According to SCAN+rVV10, Mg<sub>2</sub>HgZnSe<sub>4</sub> [I-42m] has a hole effective mass (harmonic mean over directions) of 0.337 m_e.

According to PBEsol, Fe<sub>5</sub>Co<sub>6</sub>In [C2/m] has a net spin moment of 1.95 μB per atom.

At the WC level, a (100) slab of Hf<sub>2</sub>Zr<sub>3</sub>C<sub>5</sub> [C2/m] (4.7 Å film) shows a work function φ of 3.66 eV.

At the r²SCAN level, a neutral Zn vacancy (site 5 of 6) in Zn6S4SeTe [Cm] (36-atom cell, from the pure elements) shows an E<sub>f</sub> of 3.71 eV.

At the r²SCAN level, Ti<sub>Zr</sub> in Hf<sub>3</sub>Zr<sub>2</sub>Ge<sub>3</sub> [P6<sub>3</sub>/mcm] (1 in 8) shows a density of states within about 0.4 eV of the Fermi energy of 0.477 states/eV per atom.

At the HSE06 level, Mo<sub>V</sub> in NbVCu<sub>2</sub>Ge<sub>4</sub> [P4mm] (1 in 4) shows a substitution energy E<sub>sub</sub> of 0.33 eV.

At the OFR2 level, Sb<sub>Ge</sub> in cristobalite-type germanium dioxide [P4<sub>1</sub>2<sub>1</sub>2] (1 in 8) (remark: doubtful: it includes the strain energy of another functional's geometry) shows a substitution energy E<sub>sub</sub> of 2.28 eV.

According to LDA, 6H-barium ruthenate has a density of states within about 0.4 eV of the Fermi energy of 0.668 states/eV per atom.

At the r²SCAN level, a (010) slab of Pd<sub>6</sub>Cu<sub>5</sub>Ge [Cmmm] (6.3 Å film) shows a work function φ of 4.80 eV.

According to HSE06, a (100) slab of Na<sub>4</sub>GaI<sub>5</sub> [C2/m] (13.1 Å film) has a calculated electronic band gap of 3.58 eV.

At the PET-MAD-S 1.6 (machine-learned potential) level, the (110) surface of MgTiZn2 [Fm-3m] (6.7 Å film) shows a surface energy per unit area of 1.26 J m-2.

At the r²SCAN level, the (11-20) surface of RbLi2BiCl6 [R-3] (13.1 Å film) (remark: doubtful: the cells may differ in a second way, such as a distortion that only some of them made, so their differences needn't come from the stated change) shows a surface energy per unit area of 0.18 J m-2.

At the rMS-RPBEl level, a (11-20) slab of Ni<sub>2</sub>CuAl<sub>4</sub> [R-3m] (4.1 Å film) shows a calculated electronic band gap of 0.00 eV.

According to OFR2, In<sub>Hg</sub> in Cd<sub>3</sub>HgTe<sub>4</sub> [Amm2] (1 in 4) (remark: doubtful: it includes the strain energy of another functional's geometry) has a substitution energy E<sub>sub</sub> of -0.01 eV.

According to HSE06, a neutral Zn-on-Cu antisite (site 3 of 3) in AgCu3Zn4 [P4/mmm] (32-atom cell) has a density of states within about 0.4 eV of the Fermi energy of 0.213 states/eV per atom.

According to PBEsol, a (100) slab of Ni<sub>4</sub>ZnAl [C2/m] (15.3 Å film) has a surface energy per unit area of 2.50 J m-2.

According to HSEsol, a (110) slab of ZrTiPd<sub>2</sub> [P4/mmm] (8.7 Å film) (remark: doubtful: it includes the strain energy of another functional's geometry) has a surface energy per unit area of 1.76 J m-2.

According to MACE-MPA-0 (machine-learned potential), Mn3FeC4 [Pmm2] has an average volume per atom of 9.1 Å^3/atom.

At the HSE06+D3(BJ) level, TiRe<sub>2</sub>S<sub>3</sub>Se<sub>3</sub> [Cm] shows a calculated electronic band gap of 0.62 eV.

At the HSE06 level, V<sub>Ta</sub><sup>×</sup> (site 1 of 2) in Ta<sub>2</sub>NbWC<sub>2</sub> [P3m1] (24-atom cell, from the pure elements) (remark: doubtful: it includes the strain energy of another functional's geometry) shows an E<sub>f</sub> of 5.68 eV.

At the HSE06 level, Y<sub>i</sub><sup>×</sup> in La<sub>2</sub>YGaN [P4/mmm] (30-atom cell, from the pure elements) (remark: doubtful: it includes the strain energy of another functional's geometry) shows an E<sub>f</sub> of 4.14 eV.

At the MEAM (force field) level, VPt<sub>8</sub> [I4/mmm] shows a polycrystalline shear modulus in the Voigt-Reuss-Hill approximation of 82.24 GPa, a modulus of elasticity (Hill average) of 225.0 GPa, an elastic tensor component C<sub>11</sub> of 406.9 GPa, an elastic tensor component C<sub>12</sub> of 219.5 GPa, an elastic tensor component C<sub>13</sub> of 237.7 GPa and an elastic tensor component C<sub>33</sub> of 358.1 GPa.

At the HSE06 level, Mg<sub>6</sub>Ag<sub>2</sub>Ga [P-3m1] (remark: doubtful) shows a density of states within about 0.4 eV of the Fermi energy of 0.242 states/eV per atom.

At the r²SCAN level, Mo<sub>2</sub>Ir<sub>5</sub>Pt [Amm2] shows a density of states within about 0.4 eV of the Fermi energy of 0.709 states/eV per atom.

According to r²SCAN, a (010) slab of PtAuAg<sub>2</sub> [C2/m] (7.1 Å film) has a mean nearest-neighbour distance of 2.761 Å, a z<sub>max</sub> − z<sub>min</sub> of the slab's atomic positions of 5.780 Å and a minimum distance between any two atoms of 2.603 Å.

At the r²SCAN level, Re<sub>Ge</sub> in ZrGeO<sub>4</sub> (zirconium germanate) [I4<sub>1</sub>/a] (1 in 8) shows a cell parameter a of 4.900 Å, a unit-cell edge length c of 10.56 Å, an average nearest-neighbor distance at the 4-coordinate dopant site of 1.906 Å and a lattice volume change on a per-atom basis of 0.818 %.

At the r²SCAN level, K<sub>i</sub><sup>×</sup> in K<sub>4</sub>CdBr<sub>6</sub> [R-3c] (44-atom cell) shows a largest displacement magnitude among host-lattice atoms of 2.016 Å.

At the EAM (force field) level, Co<sub>2</sub>Pt<sub>6</sub>Ni [Fmmm] (remark: without LO-TO splitting) shows a highest Γ-point phonon frequency of 236 cm⁻¹.

According to SCAN+rVV10, stannite copper cadmium germanium selenide has a calculated largest energy gap near the Fermi level of 0.201 eV and a calculated highest occupied to lowest unoccupied eigenvalue gap of 0.000 eV. In the lab, it shows a band gap of 1.29 eV (stannite, 300 K, indirect).

At the r²SCAN level, V<sub>In</sub><sup>×</sup> (site 1 of 2) in YIn<sub>3</sub>Te<sub>4</sub> [R-3m] (32-atom cell) shows a density of states within about 0.4 eV of the Fermi energy of 0.300 states/eV per atom.

At the HSE06 level, S<sub>O</sub> in Ni<sub>3</sub>Sb<sub>4</sub>O<sub>6</sub>F<sub>6</sub> [I-43m] (1 in 12) (remark: not the ground state) shows a calculated largest energy gap near the Fermi level of 3.422 eV, a calculated highest occupied to lowest unoccupied eigenvalue gap of 3.422 eV, a net spin magnetization integrated over the cell of 12 μB and a largest on-site spin moment of 1.805 μB.

At the PBEsol level, a (110) slab of La<sub>4</sub>CSe<sub>3</sub> [P2/c] (10.7 Å film) shows a work function φ of 2.57 eV.